{"formula": "CuGaTeS", "sg": "Cc", "case": "-2% biaxial strain in the (001) plane", "xc": "PBEsol", "calculated Eg (direct) [eV]": 0.667}